With DFT-r2SCAN, we obtain for Zn2InVO6 in C2/c a m_e*[010] of 1.3 m_0, an electron effective mass at 10° from the a axis of 1.4 m_0 and a m_e* at 10° from the ab-plane normal of 2.9 m_0. With DFT-r2SCAN, we obtain for NaBa3OsO6 in R-3c an in-plane electron effective mass m*_ab of 7.0 m_0 and an electron effective mass m_e* along the c direction of 7.8 m_0. With r2SCAN+rVV10, we obtain for SrYCuTe2S in Cmcm an electron effective mass along a of 0.30 m_0, a m_e*[010] of 0.57 m_0 and an electron effective mass m_e* along the c direction of 0.77 m_0. Calculations on InSnF3 in P21/m with r2SCAN+rVV10 yield an electron effective mass perpendicular to the ab plane of 0.80 m_0, an electron effective mass along a of 1.3 m_0 and a m_e*[010] of 1.5 m_0.